Relaxed structures from a DFT study of the reaction O-Zr(OMe)3* + H2O → O-Zr(OH)(OMe)2* + MeOH (co-reactant's ligand exchange; following O-H* + Zr(OMe)4 → O-Zr(OMe)3* + MeOH; the grafted Zr is bonded to two O of the surface) on hydroxylated monoclinic ZrO2(-111), with 4.5 bridging OH per nm²

They can include metastable forms, forms that only their symmetry keeps from distorting, and reference structures, such as a clean host or a free molecule. Many lattices were held, and may come from another functional. Learned potentials proposed many of the starting structures, and made any amorphous part.

A slab (2 C, 18 H, 81 O and 37 Zr atoms), relaxed in r2SCAN+rVV10 with the first 45 atoms held:
138
Lattice="11.9703 0 0 -4.9808 11.1149 0 0 0 27.5" pbc="T T F"
H 0.136 2.003 6.001
H 6.455 5.707 6.001
H 0.808 9.414 6
H 7.439 2.71 6.131
H 1.79 6.416 6.131
H -3.862 10.115 6.135
O -0.314 2.757 6.399
O 6.005 6.461 6.4
O 0.357 10.167 6.4
O 7.946 3.331 6.665
O 2.297 7.037 6.664
O -3.355 10.739 6.665
O 10.665 0.424 7.316
O 5.014 4.129 7.315
O -0.636 7.834 7.316
O 4.15 0.677 7.63
O 8.146 0.699 7.563
Zr 9.684 2.355 7.648
O -1.501 4.382 7.631
O 2.496 4.404 7.561
Zr 4.033 6.059 7.648
O -3.154 8.109 7.562
O 4.819 8.087 7.63
Zr -1.617 9.764 7.648
Zr 3.741 2.632 8.046
Zr -1.91 6.337 8.046
Zr 4.411 10.042 8.046
Zr 6.226 0.108 8.101
Zr 0.575 3.813 8.1
Zr 6.894 7.518 8.101
O 1.75 2.014 8.175
O 8.07 5.719 8.178
O 2.42 9.424 8.178
Zr 0.501 0.4 8.405
Zr 6.821 4.106 8.405
Zr 1.17 7.811 8.405
O 5.89 2.14 8.743
O 0.24 5.845 8.743
O 6.559 9.55 8.743
O -0.659 2.231 9.026
O 5.661 5.936 9.027
O 0.01 9.641 9.027
O 8.57 3.07 9.241
O 2.919 6.775 9.241
O -2.731 10.48 9.24
O 3.792 3.01 9.981
O -1.86 6.696 9.995
O 4.469 10.433 9.992
O 6.686 0.184 10.317
O 1.021 3.904 10.31
O 7.354 7.591 10.332
O 0.241 0.315 10.546
O 6.57 4.022 10.544
O 0.915 7.726 10.546
Zr 5.563 2.026 10.841
Zr -0.093 5.735 10.844
Zr 6.216 9.452 10.874
O 4.252 0.467 11.041
O 4.917 7.873 11.025
O -1.408 4.166 11.07
Zr -0.273 2.333 11.163
Zr 6.041 6.037 11.166
Zr 0.393 9.748 11.168
Zr 8.613 3.533 11.291
Zr 2.969 7.265 11.258
Zr -2.681 10.959 11.252
O 4.081 5.446 11.394
O -1.569 9.128 11.395
O 9.752 1.731 11.451
Zr 8.446 0.149 11.606
Zr 2.773 3.875 11.569
Zr -2.879 7.563 11.59
O 1.794 1.875 11.859
O 8.101 5.544 11.927
O 2.455 9.292 11.901
O 7.294 1.983 12.093
O 1.642 5.699 12.115
O -3.994 9.404 12.109
O 4.563 2.975 12.405
O -1.093 6.612 12.448
O 5.209 10.292 12.466
O -0.194 2.821 13.191
O 6.087 6.485 13.199
O 0.411 10.142 13.191
O 3.316 7.339 13.392
O -2.315 11.066 13.39
O 8.912 3.611 13.54
O 8.151 0.068 13.729
O 2.447 3.747 13.675
O -3.224 7.453 13.688
Zr 1.538 1.757 14.006
Zr 2.164 9.191 14.032
Zr 7.819 5.476 14.063
O 0.241 0.173 14.219
Zr 2.151 5.794 14.329
Zr -3.57 9.486 14.318
Zr 7.635 2.01 14.398
Zr 4.55 3.239 14.359
Zr -1.063 7 14.382
O 0.946 7.588 14.362
O 5.667 1.417 14.483
Zr 5.268 10.662 14.491
O 6.584 3.849 14.573
Zr -1.221 3.662 14.755
O 4.175 5.217 14.8
Zr 4.962 7.255 14.774
O -1.49 8.925 14.815
O 6.473 8.879 14.772
Zr -0.71 10.949 14.775
O 0.203 5.209 14.86
O 9.829 1.658 15.031
O -2.326 5.486 15.085
O 3.968 9.129 15.078
O 3.29 1.777 15.16
O 0.483 2.535 15.718
O 6.664 6.313 15.793
O 1.086 10.107 15.751
O -2.724 10.549 16.018
O 3.034 6.831 16.059
H 1.597 10.827 16.164
H 6.381 5.524 16.274
H 1.785 0.185 16.4
O 7.617 1.565 16.431
H 0.985 3.052 16.356
H 2.576 7.597 16.429
O 5.389 10.874 16.748
O 10.141 3.497 16.894
Zr 9.408 1.56 17.128
H 6.605 9.357 17.442
H 4.858 9.019 17.503
H 9.343 5.272 17.606
C 5.623 9.793 17.644
C -1.818 4.572 17.829
H -0.865 5.108 17.761
H 5.584 10.147 18.678
H 10.035 4.179 18.843
O 9.372 1.49 19.087
H 9.385 1.45 20.041
